single interstitial Al atom in a-HfSiO₄, charge +1, mean over cells
functional: DFT (r2SCAN)
remark: not checked against measurements; a learned potential made the glass
migration barrier over 10 Å from the lowest-energy site: 2.59 eV

rhodium aluminide (space group Pm-3m), freestanding 0.49-nm-diameter nanowire oriented along the [110] direction, 6 atoms per repeat, as Al3Rh3
functional: DFT (r2SCAN)
average bond length change upon relaxation from the ideal cut: -4.7 %
greatest width of the nanowire between atomic centres: 4.0 Å

hexagonal lanthanum oxide (space group P-3m1), H in an interstitial position (Hᵢ), charge -1, atom: O with 4 La at 2.36 to 2.48 Å, 4.6 Å from the defect
functional: DFT (r2SCAN)
QTAIM atomic charge of O in the ground state: -1.37 e
shift in the QTAIM atomic charge of O from its value in the defect-free crystal: -0.01 e

quartz (silica) (space group P3₂21), Ag in an interstitial position (Agᵢ), net spin 1 μB at charge +2 and 0 μB at charge +1
functional: DFT (r2SCAN)
remark: one charge would lose its carrier to a band; from an extrapolated curve; such barriers missed their lab check, and real ones can be far lower
ΔEb for h⁺ capture (Marcus), initial charge state +1: 0.46 eV

five-coordinate site of α-AlF₃(01-12), reaction Al* + 3 F* + 2 Ga(NMe2)3(g) → Al vacancy + AlF(NMe2)2(g) + 2 GaF(NMe2)2(g) at a top Al atom (originally bonded to 5 F), 1.92 nm² cell
functional: HSE06-D3(BJ)//r2SCAN+rVV10
remark: r2SCAN+rVV10 missed its lab check on which materials etch
overall reaction energy per removed atom: 5.75 eV

amorphous Al2O3, reaction Al-O + H2 → Al-H + H-O of one molecule with one Al-O bond, at one 1.83 Å bond picked for a low transition state and for a low product, with the attacked Al bonded to 5 O, and the leaving O to 3 Al at angles of 118° and 148° to the bond
functional: r2SCAN on r2SCAN+rVV10 geometries
remark: barely checked against measurements; a learned potential made the glass; other bonds change too; probably about 0.2 eV too low, to judge by coupled cluster on molecules; the search is unsure in glasses with a metal; includes a lasting rearrangement of the glass
saddle-point energy (isolated molecule + pristine glass taken as zero): 0.66 eV

Si₀.₅Ge₀.₅(100) 2×1 with a single H bonded to each dimer atom, etch step (*Ge)2(*SiH)GeH + H2O2(g) → (*Ge)(*SiH)GeH(OH) + *Ge(OH) (H2O2 breaking the Ge-Ge back bond), 1.22 nm² cell
functional: HSE06-D3(BJ)//r2SCAN+rVV10
remark: r2SCAN+rVV10 missed its lab check on barriers; a higher saddle may lie on the way; a lower path may exist; a structure isn't fully relaxed; its electronic state is in doubt; one random arrangement of the alloy; other bonds change too; the etchant has already bound at the start; the saddle may be that of another motion
E_act relative to an intermediate state: 4.20 eV
transition-state energy relative to the separated reactants: 0.79 eV

reaction Ru(Me-amd)2* → Ru(CH3NC(CH3)NCH2)(Me-amd)* + H* on Ru(0001), Me-amd: N,N'-dimethylacetamidinate
functional: optB88-vdW//rev-vdW-DF2
remark: this method puts whole depositions too far uphill
energy change of the surface reaction, each species adsorbed on its own: -0.33 eV

amorphous InGaZnO4, O atom (bonded to 3 In and 1 Ga; 3.79 Å from the defect) at interstitial H (charge -1; as a hydroxyl; nearest metals Ga at 2.3 Å, In at 2.8 Å, In at 2.9 Å, In at 3.2 Å and In at 3.3 Å)
functional: DFT (r2SCAN)
remark: such values missed their lab check; a learned potential made the glass; it may ionize in a larger cell; metals trap two of the electrons, and in HSE06 such forms are almost never as stable as charge +1
electric quadrupole coupling constant C_Q of the O-17 nucleus: 1.74 MHz
ηQ: 0.62

pristine Si(001)(2×1), band of the scissor of PH2 bonded to Si (one mode per cell) at the reacting site after the step PH3(g) → PH2* + H* (at the two atoms of one dimer (bare Si and bare Ge)), 2.4 nm² cell
functional: r2SCAN+rVV10
remark: not checked against measurements; this method's intensities are noisy on Si and Ge, and weak ones by twofold or more; the product may have lower forms
IR intensity per cell with the field normal to the surface: 2.5 km/mol

the reaction cyclo[C(CH2CH3)CH2CH2CH2CH2]* → cyclo[C(CH2CH3)CH2CH2CH2CH]* + H* on Al-terminated RuAl(100)
functional: r2SCAN+rVV10//rev-vdW-DF2
remark: the same calculation in rev-vdW-DF2 missed its lab check
activation energy from the adsorbed reactant: 1.20 eV

silicon vacancy (V_Si) near the interface of SiO₂ with (001)-oriented Si₀.₇₅Ge₀.₂₅ coherently strained to silicon, 0.6 Å into the Si0.75Ge0.25 from interface 2, at a site bonded to 2 O + 2 Si
functional: hybrid DFT (HSE06)
remark: one site in one model; one charge is only metastable; includes a wider rearrangement of the stack; not converged with the cell's size; this method missed its lab check; includes rebonding
mass-weighted displacement ΔQ between charge states 0 and -1: 8.3 amu^½ Å